| Crystal | Case | Functional | Remark | Result |
|---|---|---|---|---|
| non-crystalline Si3N4 with 4.3 surface NH2 and 4.3 surface NH per square nanometer | reaction RuO4 → RuO4* (in which the surface's Si-N bond parts) at a full inhibitor layer of methanesulfonic acid (bound by MeSO3H + NH2* → CH3SO3* + NH3; 3.4 per nm²), simulation cell cross-section 1.16 nm² | r²SCAN+rVV10 | not checked against measurements; a structure isn't fully relaxed; from a constrained structure, not a true saddle; its edge-sharing tetrahedra may be unusually reactive; its electronic state is in doubt; one patch of a glass that a learned potential made; other bonds change too; the slab has a lower form | transition-state energy (relative to the separated reactants) 4.90 eV; activation barrier (from the adsorbed state) 5.53 eV; shift of the transition-state energy by the inhibitor (inhibited less uninhibited surface, each at its best site) 4.49 eV |
| otherwise H-terminated Si(001)-(2×1) | reaction SiHCl(g) → SiHCl* (addition to dangling bonds; the Si atom bridges the two sites) at the two atoms of one dimer (bare Ge and bare Ge), periodic surface cell, 2.36 nm² | transition-state theory on rev-vdW-DF2//r²SCAN+rVV10 | r2SCAN+rVV10 missed its lab check on barriers; a barrierless path may exist | log10 of the rate constant of crossing the barrier in s⁻¹ (from the adsorbed state, 400 °C) 11.7; log10 of the rate constant of crossing the barrier in s⁻¹ (from the adsorbed state, 600 °C) 11.9; log10 of the rate constant of crossing the barrier in s⁻¹ (from the adsorbed state, 800 °C) 12.0; log10 of the rate constant of crossing the barrier in s⁻¹ (from the adsorbed state, 1000 °C) 12.1 |
| polar dissociation of an isolated NiBr2 molecule to NiBr⁺ and Br⁻ by electron impact | - | ωB97M-V//ωB97X-D3(BJ) | not checked against measurements; a ground state's spin is unsure | thermochemical threshold energy at 0 K 8.79 eV |
| substitutional nitrogen impurity (N_O) in low-density (5.24 g cm⁻³) amorphous InGaZnO4 | on O site, pre-defect bond distances to Ga/Zn/In = 1.83/1.98/2.05 Å | HSE06 (relaxed in HSE06) | a learned potential made the glass; not checked against measurements, and a related check on crystals missed; one site in one model | transition level below conduction band (+1/0) 1.95 eV; transition level below conduction band (0/-1) 0.99 eV; transition level above valence band (+1/-1) 1.03 eV; transition level above valence band (+1/0) 0.54 eV; transition level above valence band (0/-1) 1.51 eV |
| amorphous In-Ga-Zn oxide (In:Ga:Zn = 2:1:2) | O atom (bonded to 2 In, 1 Ga and 1 Zn; 3.67 Å from the defect) at interstitial H (charge -1; as a hydroxyl; nearest metals Ga at 2.3 Å, In at 2.4 Å, In at 2.6 Å, Zn at 2.7 Å and In at 2.9 Å) | r2SCAN | such values missed their lab check; a learned potential made the glass; metals trap two of the electrons, and in HSE06 such forms are almost never as stable as charge +1 | quadrupole coupling C_Q of ¹⁷O -1.87 MHz; field-gradient asymmetry η 0.61 |
| rutile TiO2 codoped with 1 Ga_Ti and 1 Ta_Ti per 8 f.u. | most stable configuration found, cell and ions fully relaxed, Cm symmetry, ideal rutile axes (a ≤ b) | LDA | not checked against measurements; the cell is polar, so this may be a frozen ferroelectric's response; undoped rutile TiO2 comes out much too soft; includes local shifts around the defects | ionic polarization from formal charges 5.9 μC/cm² |
| Mo((CH3)3CN)2(CH3NCH2)(N(CH3)2) adsorbed on Mo(110) precovered with 24.0 B per nm² | cell cross-section 1.75 nm^2 | r²SCAN+rVV10//rev-vdW-DF2 | the same calculation in rev-vdW-DF2 missed its lab check on clean surfaces; the search may have missed a lower arrangement of the layer | formation energy (against Mo(s), CH4(g), NH3(g) and H2(g)) 8.37 eV; change in adsorption energy from the clean surface (positive if weaker) 1.80 eV |
| polar orthorhombic (Pca21) Hf0.5Zr0.5O2 with Ge on 6.25% of the cation sites | clamped to the polar phase's (001) plane at -1% biaxial strain, in its own lowest orientation, one quasi-random Hf15Zr15Ge2O64 cell | r²SCAN+rVV10 | - | effective coordination number of O 3.3; mean bond length of O 2.106 Å |
| In2O3(111) (bixbyite, initially clean) + 6.8 H(ads) per nm² | reaction H(g) → H(surface), 1.78 nm^2 surface supercell | rev-vdW-DF2//r²SCAN+rVV10 | not checked against measurements; a rebuilt layer, which a real surface needn't reach; electrons probably enter the slab's conduction band, so it's sensitive to the cell and method | mean reaction energy (from zero up to this coverage) -2.67 eV |
| interstitial O in amorphous In-Ga oxide (In:Ga = 1:2) | at a site where it rests at charge 0 as a peroxide ion, with O bonded to Ga at 2.00 Å, In at 2.27 Å, and O bonded to Ga at 1.91 Å, Ga at 2.02 Å | r2SCAN | a learned potential made the glass; not checked against measurements, and a related check on crystals missed; one site in one model | transition level above valence band (0/-2) 0.89 eV |
| dimethylamine adsorbed on an adsorbate-free Co(0001) surface | adsorbed without dissociation, 1.19/nm² | vdW-DF2 | the same calculation in r2SCAN+rVV10 missed its lab check | adsorption energy (negative if bound) -0.78 eV |
| interstitial H in non-crystalline Ga-Zn oxide of metal ratio Ga:Zn = 1:1 | number of atoms: 162, sample index: 4, Fermi level: CBM, reference: ½H2 | r2SCAN | a learned potential made the glass; not checked against measurements; includes a lasting rearrangement of the glass | formation energy at the most stable site (charge -1, as a hydroxyl beside two trapped electrons) 0.38 eV |